Calculated properties

Compound; Space group; System; Method; Remark; Result
zinc-blende GaAs; F-43m; I on As's site; DD-RSH-CAM; -; "charge-state transition level (+/2+) referenced to the VBM 1.51 eV; charge-state transition level (+/2+) under the CBM 0.02 eV; donor ionization energy (0/+) 0.00 eV"
Cd4TeSe3; R3m; (11-20) surface, ending in Cd4TeSe3 over Cd4TeSe3, from the bulk band edges; r2SCAN+rVV10; -; electron affinity 5.0 eV
K4ZnAs2; R-3m; zinc antisite on the potassium site, site 6c at 0 0 0.38, in the growth that favours it most; r2SCAN+rVV10 with HSE06 band edges; further charges may be stable; midgap formation energy 1.57 eV
C20H12FeN8Pd; P-1; (-111) surface, ending in H over H (out of CH), half a plane of N, half a plane of C, C, half a plane of N, C (out of CH), CH2 and C, from the bulk band edges; HSE06; -; ionization potential (IP) 5.8 eV